Q: What does r2SCAN+rVV10, from the Fermi surface give for intermetallic PdZnIn (Pnma, #62)?
A: The average plasma frequency ωp is 6.48 eV.